hexagonal CoNiCu$_{2}$ in P-6m2, (11-20)-oriented surface, d$_{slab}$ = 6.2 Å
functional: HISS
calculated band gap: 0.00 eV

Y4PtZn2Al in R-3m, (11-20) surface, 5.0 Å film
functional: HSE06
calculated band gap: 0.00 eV